{"compound": "LaMg2Ni9", "space_group": "R-3m", "system": "Ni migration by the interstitial mechanism, path: the easiest that leads in all three directions", "method": "r2SCAN on a learned potential's paths", "activation energy for migration in all three dimensions [eV]": 1.32}
{"compound": "BaGe3", "space_group": "P6_3/mmc, hexagonal", "system": "Ge diffusion via vacancies, path: the easiest that leads in all three directions", "method": "r2SCAN on a learned potential's paths", "activation energy for migration in all three dimensions [eV]": 1.52}
{"compound": "AgAl3As2Te2", "space_group": "P-4m2", "system": "Ag migration by the interstitial mechanism, charge: 1, path: the easiest that leads in all three directions", "method": "r2SCAN+rVV10 on a learned potential's paths", "activation energy for migration in all three dimensions [eV]": 1.24}
{"compound": "merenskyite (PdTe2)", "system": "Te diffusion via vacancies, path: the easiest that leads in all three directions", "method": "r2SCAN+rVV10 on a learned potential's paths", "activation energy for migration in all three dimensions [eV]": 1.88}
{"compound": "stannite SnHgCu2Te4", "system": "migration of the Cu interstitial, path: the easiest that leads in all three directions", "method": "r2SCAN+rVV10 on a learned potential's paths", "activation energy for migration in all three dimensions [eV]": 0.24}
{"compound": "gamma-Y2Si2O7", "space_group": "P2_1/c, monoclinic", "system": "Y diffusion via vacancies, ion charge: 3, path: the easiest that leads in all three directions", "method": "r2SCAN on a learned potential's paths", "activation energy for migration in all three dimensions [eV]": 2.34}
{"compound": "PtK2Cl4", "space_group": "P4/mmm, tetragonal", "system": "migration of the K interstitial, ion charge: 1, path: the easiest that leads in all three directions", "method": "r2SCAN+rVV10 on a learned potential's paths", "activation energy for migration in all three dimensions [eV]": 0.77}
{"compound": "tetragonal PbTiO3", "space_group": "P4mm", "system": "Pb migration by the vacancy mechanism, charge: 2, path: the easiest that leads in all three directions", "method": "r2SCAN on a learned potential's paths", "activation energy for migration in all three dimensions [eV]": 4.99}
{"compound": "ordered TiGe0.25Si1.75", "space_group": "I2_12_12_1, orthorhombic", "system": "migration of the Si interstitial, path: the easiest that leads in all three directions", "method": "r2SCAN on a learned potential's paths", "activation energy for migration in all three dimensions [eV]": 0.52}
{"compound": "SrMn3P3O12", "space_group": "Imma, orthorhombic", "system": "Sr diffusion via vacancies, ion charge: 2, path: the easiest that leads in all three directions", "method": "r2SCAN+U on a learned potential's paths", "activation energy for migration in all three dimensions [eV]": 2.58}
{"compound": "wolframite-type TaGaO4", "system": "Ga diffusion via vacancies, ion charge: 3, path: the easiest that leads in all three directions", "method": "r2SCAN on a learned potential's paths", "activation energy for migration in all three dimensions [eV]": 3.25}
{"compound": "forsterite (Mg2SiO4)", "space_group": "Pnma, orthorhombic", "system": "Mg diffusion via vacancies, ion charge: 2, path: the easiest that leads in all three directions", "method": "r2SCAN on a learned potential's paths", "activation energy for migration in all three dimensions [eV]": 1.67}